Relaxed structures from a DFT study of a free-standing (0001) film of 4 cation layers cut from wurtzite (P63mc) AlN; bare, faces named by its polarization as cut

They can include metastable forms, forms that only their symmetry keeps from distorting, and reference structures, such as a clean host or a free molecule. Many lattices were held, and may come from another functional. Learned potentials proposed many of the starting structures, and made any amorphous part.

A film (4 Al and 4 N atoms), relaxed in r2SCAN+rVV10:
8
Lattice="3.1017 0 0 1.5508 2.6861 0 0 0 20.6" pbc="T T F"
N 1.54 0.885 6.982
Al 3.091 1.781 7.078
Al 1.541 0.885 9.193
N 3.091 1.781 9.21
N 1.54 0.885 11.39
Al 3.091 1.781 11.407
Al 1.541 0.885 13.522
N 3.091 1.781 13.618
